| Crystal | System | Functional | Remark | log10(A/s⁻¹) at 25 °C (ZPE term included in A) | log10(A/s⁻¹) at 400 °C (ZPE term included in A) | log10(A/s⁻¹) at 900 °C (ZPE term included in A) |
|---|---|---|---|---|---|---|
| amorphous ZrO2 | reaction Zr-O + H2O → Zr-OH + H-O of one molecule with one Zr-O bond, at one 1.96 Å bond picked for a low product, with the attacked Zr bonded to 6 O, and the leaving O to 2 Zr at an angle of 146° to the bond | transition-state theory on r²SCAN+rVV10 | not checked against measurements; a learned potential made the glass; other bonds change too; the attacked bond doesn't fully break; no tunnelling or back reaction | 14.7 | 13.9 | 13.7 |